Calculated properties

At the CCSD(T)//ωB97X-D3(BJ) level, the gas-phase dissociative electron attachment e⁻ + RuMeF3 → RuMeF2⁻ + F (remark: not checked against measurements; a ground state's spin is unsure) shows a 0 K thermochemical limit for the reaction of 1.30 eV.
At the r²SCAN with HSE06 band edges level, N_As in CuAu-ordered GaAlAs2 (P-4m2, no. 115) (ordered alloy, under the most favorable growth conditions for the defect, Δμ_N = -2.91 eV and Δμ_As = -0.9 eV relative to the elemental phases) (remark: not checked against measurements) shows a formation energy at the VBM for charge state 0 of 2.70 eV, a formation energy at the VBM for charge state -1 of 4.57 eV, a formation energy at the VBM for charge state -2 of 6.57 eV and a defect formation energy with EF halfway between the VBM and CBM of 2.70 eV.
At the transition-state theory on HSE06-D3(BJ)//r²SCAN+rVV10 level, the reaction O-H* + SiH3(NSi2H6) → O-SiH3* + disilazane (first ligand exchange) on alpha-cristobalite SiO2 (101) surface, single silanol coverage 4.9 /nm² (1.63 nm² supercell) (remark: r2SCAN+rVV10 missed its lab check on barriers) shows a log10 of the reaction rate per free site in s⁻¹ from the gas at 1 Torr and 100 °C of -4.0, a log10 of the reaction rate per free site in s⁻¹ from the gas at 1 Torr and 200 °C of -3.2, a log10 of the reaction rate per free site in s⁻¹ from the gas at 1 Torr and 300 °C of -2.7, a log10 of the reaction rate per free site in s⁻¹ from the gas at 1 Torr and 400 °C of -2.3, a log10 k (s⁻¹) for barrier crossing from the adsorbed state, 100 °C of -0.4 and a log10 k (s⁻¹) for barrier crossing from the adsorbed state, 200 °C of 2.1.
According to PBEsol on rescaled r²SCAN geometries, a freestanding NW (wire axis ∥ [110], D = 0.73 nm) of Au (Fm-3m, no. 225) (7 atoms/cell, 300 K, I ∥ wire axis) (remark: not checked against measurements) has a ballistic conductance at -0.2 eV relative to the Fermi level of 4.95 G₀, a ballistic conductance at -0.1 eV relative to the Fermi level of 5.00 G₀, a ballistic conductance at +0.1 eV relative to the Fermi level of 5.92 G₀ and a ballistic conductance at +0.2 eV relative to the Fermi level of 6.05 G₀.
At the optB88-vdW//rev-vdW-DF2 level, the reaction Ni(CO)4(gas) + 2 SiH4(gas) ⟶ NiSi2(solid) + 4 CO(gas) + 4 H2(gas) (remark: this method missed its lab check, putting depositions too far uphill) shows a ΔE_elec of reaction of 1.64 eV, a thermodynamic driving force as ΔG of reaction at 200 °C, each gas at 1 bar of -1.55 eV, a thermodynamic driving force as ΔG of reaction at 300 °C, each gas at 1 bar of -2.15 eV and a thermodynamic driving force as ΔG of reaction at 400 °C, each gas at 1 bar of -2.76 eV.
At the HSE06 on r²SCAN geometries level, an In atom (bonded to 6 O at 2.14 to 2.32 Å) in a-InGaZnO4 (quenched structure 2, no defects) (remark: such values missed their lab check, which had only other elements; a learned potential made the glass) shows a C_Q (e²qQ/h) of ¹¹⁵In of -82 MHz.
At the ωB97M-V/SMD//B3LYP-D4 level, the second transition state in the aqueous cleavage of the B-O bond of B(OH)2-OSi(OH)3 (a cluster model of borosilicate glass) by NH2O⁻ (3 further explicit waters, etchant at 1 mol/L, associative path; at this point: B-O breaks) shows a Wiberg bond index (WBI) for the B-O bond to the departing group of 0.22, an intrinsic atomic orbital partial charge on the central boron atom of 0.90 e and a partial charge on the leaving oxygen from intrinsic atomic orbital analysis of -1.01 e.
According to r²SCAN with a full core hole, an O atom (neighbours Ga at 1.90 Å (which has 4 O), Ga at 1.91 Å (4 O), Ga at 1.96 Å (5 O); 2.48 Å from the defect) at an O vacancy (charge +2; the missing O was bonded to 3 Ga; nearest metals Ga at 2.3 Å, Ga at 2.4 Å, Ga at 2.7 Å, Ga at 3.0 Å and Ga at 3.3 Å) in amorphous Ga2O3 (1 eV broadening, energy scale calibrated to ZnO's measured peak) (remark: not checked against measurements; a learned potential made the glass) has an O K-edge σ_abs at peak 1 of 2 of 1.53 Mb and a cross section at the 2nd of 2 maxima in the O K-edge NEXAFS of 0.75 Mb.
According to PBEsol, wurtzite AlN with La on 16.7% of the cation sites ((0001) film at 0% biaxial strain, one quasi-random Al40La8N48 cell, single domain) (remark: not checked against measurements) has an elastic stiffness constant C11 of 268 GPa, an elastic stiffness constant C12 of 129 GPa, an elastic stiffness constant C13 of 104 GPa, an elastic stiffness constant C33 of 284 GPa and an elastic stiffness constant C44 of 73 GPa.
At the r²SCAN+rVV10 level, the reaction N-H* + HfCl4 → N-HfCl3* + HCl (first ligand exchange) on NH2- and H-covered AlN(10-10), each outermost Al bearing one NH2 and each outermost N one H (0.93 nm² supercell) (remark: not checked against measurements) shows an adsorption energy prior to reaction, negative for binding of -2.24 eV and an overall reaction energy at the best site found, separated reactants to separated products of -0.55 eV.
According to PBEsol, V migration by the vacancy mechanism in fcc Ir (Fm-3m) (path: the lowest for long-range travel, on Ir's site, paired with a vacancy of Ir) (remark: a rival form or path lies close; this method missed its lab check) has a lowest eigenvalue of the saddle-point elastic dipole tensor relative to the orientation-averaged ground state (positive for lattice expansion) of -0.6 eV, a ΔP2 (ΔP1 ≤ ΔP2 ≤ ΔP3), principal values of the saddle-point elastic dipole minus the orientation-averaged ground-state dipole, positive = expansive of 4.7 eV and a largest principal value of the saddle-point elastic dipole tensor relative to the orientationally averaged ground-state dipole tensor (positive for lattice expansion) of 17.3 eV.
At the CCSD(T)//ωB97X-D3(BJ) level, the gas-phase dissociative electron attachment e⁻ + Ti(OMe) → Ti⁻ + OCH3 (remark: not checked against measurements; a ground state's spin is unsure) shows a 0 K thermochemical limit for the reaction of 3.99 eV.
According to rev-vdW-DF2, RhF5* → RhF4* + F* on Rh(111) (remark: this method puts whole depositions too far uphill) has a reaction energy with each species adsorbed separately of -0.68 eV.
At the LAK on r²SCAN geometries level, an O atom (bonded to 3 In and 1 Zn; 3.32 Å from the defect) at an O vacancy holding one H (charge -1; as H on metal; the missing O was bonded to 2 In, 1 Ga and 1 Zn; nearest metals In at 1.8 Å, In at 1.9 Å, In at 2.7 Å, In at 3.3 Å and Ga at 3.6 Å) in amorphous In-Ga-Zn oxide (In:Ga:Zn = 5:1:3) (remark: such values missed their lab check; a learned potential made the glass; it may ionize in a larger cell; metals trap two of the electrons, and in HSE06 such forms are almost never as stable as charge +1) shows an oxygen-17 quadrupolar coupling C_Q of -1.78 MHz.
According to rev-vdW-DF2, TaBr4/ε-TaN(10-11) (N-terminated surface) (remark: this method missed its lab check on binding energies; some starts fell apart, so it may be short-lived) has a harmonic Gibbs free energy of adsorption at 10 Pa and 200 °C of -3.95 eV, a harmonic Gibbs free energy of adsorption at 10 Pa and 300 °C of -3.65 eV and a harmonic Gibbs free energy of adsorption at 10 Pa and 400 °C of -3.35 eV.
At the HSE06 on r²SCAN geometries level, glide on (111) with slip vector 1/6[-1-12] in ScN (Fm-3m, no. 225) (remark: not checked against measurements) shows an unstable stacking-fault energy, relaxed only along the normal of 2222 mJ/m² and a generalised stacking fault energy at complete slip, with relaxation restricted to the normal direction of 2222 mJ/m².